{"compound": "interstitially incorporated Ti in amorphous Si4O5N2", "system": "charge state q = +3, lowest-energy site per supercell, averaged over supercells", "method": "r²SCAN", "remark": "this method missed its lab check; a learned potential made the glass", "distance from Ti to its nearest atom [Å]": 1.90}